Computed values

crystal; symmetry; case; functional; remark; result
NaMnZnIn14As16; C2, no. 5; -; DFT (r2SCAN); -; volume 27.4 Å³ per atom
NbWO5; C2/m, no. 12; -; r²SCAN+U; -; "density 6.12 g/cm³; energy above competing phases 23 meV/atom"
TiV2Ru2; I4/mmm; (105) surface; DFT (r2SCAN); -; surface energy 2.74 J/m²
Ba3Lu2O6; I4/mmm, no. 139; -; py-sc-fermi, on r²SCAN's energies with HSE06's band edges; or more; Fermi level at 300 K, below the conduction-band bottom 0.71 eV